Simulation summary

formula  symmetry  case  method  remark  result
ordered In₀.₅Al₀.₅P  No. 115  substitutional antimony impurity at the phosphorus site (Sb(P))  r2SCAN with HSE06 band edges  not converged with the cell's size  transition level above valence band (+1/0) 0.12 eV; transition level below conduction band (+1/0) 2.15 eV
single interstitial Ru atom in a-La₂O₃  -  cell average, taking the minimum-energy configuration from each cell  PBEsol on r2SCAN geometries  not checked against measurements; a learned potential made the glass; charge or spin leaves the guest in some cells; this method may prefer other sites  transition level above valence band (+1/0) 2.44 eV